Simulation summary

When tetragonal lithium zinc hafnium sulfide Li2ZnHfS4 (P-42m) is calculated with BLYP, the theoretical VBM–CBM gap is 2.06 eV. We ran HSE06 hybrid DFT on the (0 0 1) surface plane of orthorhombic Sr2Sn intermetallic (Pnma) (film 15.0 angstroms in thickness) and found that its theoretical VBM–CBM gap is 0.42 eV. When Co3Ag (Pmmn) is calculated with HSE06 hybrid DFT, the theoretical VBM–CBM gap is 0.00 eV. We ran HSE06 hybrid DFT on the (1 0 0) surface plane of orthorhombic TiPt5 intermetallic (Cmmm) (film 5.8 angstroms in thickness) and found that its theoretical VBM–CBM gap is 0.00 eV. We ran rev-vdW-DF2 on monoclinic NbSn2PtTe7Se (Pm) and found that its theoretical VBM–CBM gap is 0.00 eV. When TaSiGe (P3112) is calculated with HSEsol, the theoretical VBM–CBM gap is 0.00 eV. In experiments on TaSiGe (phase not stated), the band gap is 0 eV (metallic, no gap). We ran GGA-PBEsol on the (11-20) surface plane of trigonal La3N2S (P-3m1) (film 3.8 angstroms in thickness) and found that its theoretical VBM–CBM gap is 0.00 eV. When orthorhombic rubidium sodium cadmium selenide RbNaCdSe2 (Cccm) is calculated with r2SCAN meta-GGA, the theoretical VBM–CBM gap is 1.96 eV.